First-principles data

| compound | case | method | remark | result |
|---|---|---|---|---|
| hydroxylated α-quartz SiO2(0001) surface with a geminal silanol density of 9.7 OH/nm² | etch step (*O)2SiF2 + HF(g) → (*O)SiF3 + *OH (HF breaking the Si-O back bond, with a neighbouring group of the surface as the proton's relay), cell area 1.44 nm² | ωB97M-V//r²SCAN+rVV10 | r2SCAN+rVV10 missed its lab check on barriers; a higher saddle may lie on the way; the saddle covers only a later part of the step; the saddle covers only part of the step | backward reaction barrier 0.59 eV |
| mono-H-terminated Si(111), one H per top-layer Si | etch step (*Si)GeBr3 + H(g) → *Si• + GeHBr3(g) (H• breaking the last Ge-Si back bond, from the Ge side), cell area 1.15 nm² | RPBE//r²SCAN+rVV10 | r2SCAN+rVV10 missed its lab check on barriers; its electronic state is in doubt; semilocal DFT tends to lower or remove radicals' barriers; the saddle covers only a later part of the step; the saddle covers only part of the step | energy barrier of the back reaction from the adsorbed products 1.09 eV |